Simulation summary

La₃YAl₄ (P4/mmm) by r2SCAN => La-5d N(EF) per eV per La atom 0.33, La-4f N(EF) per eV per La atom 0.061, Y-4d N(EF) per eV per Y atom 0.29, Al-3p N(EF) per eV per Al atom 0.14